r²SCAN+rVV10 gives a freestanding (111)-oriented ZrO$_2$ thin film 2 cation layers thick, cut from the ferroelectric orthorhombic Pca2_1 phase (c-axis polarization, 46 Å² cell, 4 H$_2$O added to each surface, 1 H⁺ relocated from the positively poled to the negatively poled surface) (remark: not checked against measurements) a d_1,2 (cation layers numbered from the P+ surface) of 2.964 Å.

r²SCAN+rVV10 gives a slab model of the monoclinic HfO$_2$ (001) surface (P21/c, free-standing, 6 cation layers) (1 O replaced by NH on each surface per 26 Å² cell) (remark: not checked against measurements) a cation-plane spacing d(1–2), numbered from the outermost plane, mean of top and bottom of 2.612 Å, a cation-plane spacing d(2–3), numbered from the outermost plane, mean of top and bottom of 2.623 Å and a cation-plane spacing d(3–4), numbered from the outermost plane, mean of top and bottom of 2.617 Å.